{"formula": "cubic AgF3Rb", "sg": "No. 221", "case": "(110) surface plane", "xc": "r2SCAN meta-GGA", "vacuum work function [eV]": 6.5}
{"formula": "orthorhombic N3Nb2", "sg": "No. 62", "case": "(101) surface plane", "xc": "r2SCAN meta-GGA", "vacuum work function [eV]": 5.1}
{"formula": "ScPt2Zn", "sg": "Fm-3m", "case": "(331) surface", "xc": "r2SCAN meta-GGA", "vacuum work function [eV]": 4.3}
{"formula": "trigonal Al6CuFe2Pd3", "sg": "No. 164", "case": "(0001) surface plane", "xc": "r2SCAN meta-GGA", "vacuum work function [eV]": 4.4}
{"formula": "trigonal GaIr4Mn", "sg": "No. 164", "case": "(01-12) surface plane", "xc": "r2SCAN meta-GGA", "vacuum work function [eV]": 5.0}
{"formula": "tetragonal Co8KS8Tl3", "sg": "No. 123", "case": "(001) surface plane", "xc": "r2SCAN meta-GGA", "vacuum work function [eV]": 3.3}
{"formula": "L21 Pd2SnTi", "case": "(111) surface plane", "xc": "r2SCAN meta-GGA", "vacuum work function [eV]": 4.8}
{"formula": "Zn9Be2Mn2As2Te10", "sg": "P42/nmc", "case": "(100) surface", "xc": "r²SCAN+rVV10", "vacuum work function [eV]": 4.5}